## TiRu$_{3}$Al$_{2}$ [P-3m1]
PET-OMat-S (machine-learned potential) results
minimum optical phonon frequency ω$_{min}$ at the Γ point (imaginary modes negative): 148.2 cm⁻¹

## TaW2MoSi8 [P2/m]
r²SCAN results
crystallographic density D$_{x}$: 8.799 g cm⁻³
mean nearest-neighbor separation: 2.616 angstrom
a-axis lattice constant: 4.557 angstrom
lattice parameter b: 4.559 angstrom
cell parameter along the c axis: 7.896 angstrom
angle β between the conventional lattice vectors a and c: 90.05 °

## cobalt chromate (CoCrO$_{4}$) [Pnma]
PBE results
remark: doubtful: it includes the strain energy of another functional's geometry
E$_{f}$: -1.4 eV per atom

## Pb2NbZrO6 [Fm-3m], +0.5% uniaxial strain along [110]
PET-OMAD-S (machine-learned potential) results
cell volume per atom: 14 Å³/atom

## YInAlSb$_{3}$ [I4mm]
PET-OMAD-S (machine-learned potential) results
remark: without LO-TO splitting
highest-frequency Γ mode without LO–TO splitting: 196 cm⁻¹

## In$_{6}$AlP$_{2}$As$_{5}$ [Cm]
PET-OMat-S (machine-learned potential) results
E$_{f}$: -0.3 eV per atom

## TiCu [P-6m2], -0.8% biaxial strain in the (0001) plane
PBEsol results
ε$_{⊥}$ (normal to the (0001) plane): 0.504 %

## α-quartz SiO2 [P3221]
PBEsol results
energy difference ΔE with respect to the P43212 phase: 1.48 meV per atom

## MgCdTe2 [R3m], on the lattice of MgZnTe2
r²SCAN results
calculated lowest direct bandgap: 2.189 eV

## ordered InGa$_{0.5}$Al$_{0.5}$O$_{3}$ [R3], (10-10) biaxial strain, ε = +4.5%
PBEsol results
elastic strain energy: 38.46 meV per atom
average of the two in-plane principal stresses (tension taken as positive): 11.86 GPa

## rubidium hydroxide (RbOH) [Cmcm], (001) biaxial strain, ε = -1%
PBE results
minimum optical phonon frequency ω$_{min}$ at the Γ point (imaginary modes negative): -191.2 cm⁻¹

## YInAlN$_{3}$ [I4mm], under 10 GPa
PBE0@PBE results
calculated VBM–CBM gap: 2.8 eV

## Li4ZrS3O [Cmc21], +1.6% uniaxial strain along [100]
PBE results
longest O–X distance (X = first-shell neighbor): 2.136 angstrom
average lateral strain: -0.400 %

## TaMo$_{2}$ [I4/mmm]
r²SCAN results
electronic DOS in a window of about ±0.2 eV centered on the Fermi energy: 0.408 states/eV per atom
Fermi velocity averaged over the Fermi surface: 7.946 10⁵ m/s

## YScSi$_{2}$O$_{7}$ [C2], (010) biaxial strain, ε = +3%
PBE0 results
calculated lowest direct bandgap: 7.469 eV

## Zr2WMoS8 [Pm], +3% biaxial strain in the (001) plane, other dimensions held
GFN1-xTB (tight binding) results
remark: doubtful: it relaxed to a cell whose proportions differ from the given one's by over 8%
calculated lowest direct bandgap: 0.256 eV